Computed values

PbCdTe2 (space group R-3m) by MACE-MPA-0 (machine-learned potential) → B_0 42 GPa